Simulation summary

crystal  space group  system  method  remark  result
LiCaAs  Pnma, #62  -  diffusion Monte Carlo on cohesion (with LDA's fixed nodes)  -  cohesive energy E_coh from diffusion quantum Monte Carlo 3.34 eV atom⁻¹
Y2O2(O2)  C2/m, #12  -  r²SCAN  -  G 48 GPa; modulus of elasticity 131 GPa
ZrTi2Al5  I4/mmm, #139  -  the RPA on formation and cohesion (on r2SCAN's orbitals)  from hcp Zr and hcp Ti  ΔEf^RPA -0.49 eV atom⁻¹
Mg5SeS4  R-3m, #166  -  r²SCAN  -  volume 18.2 Å^3/atom
Na6Ti2O7  P2/c  -  DD-r2SCANH  -  difference between the lowest direct and fundamental band gaps (E_dir − Eg) in DD-r2SCANH 0.11 eV
Ba3AlF9  Pnma, #62  -  r²SCAN  -  volumetric mass density 4.89 g/cm³; energy above the convex hull of competing phases 8 meV/atom; cohesive energy 5.48 eV atom⁻¹
Ta4Fe3Os  Pmmm, #47  without spin polarization  r²SCAN  -  enthalpy of formation 0.04 eV atom⁻¹
CsK2PrSb2O6  P-3m1  -  r2SCAN+rVV10  -  volume 21.4 Å^3/atom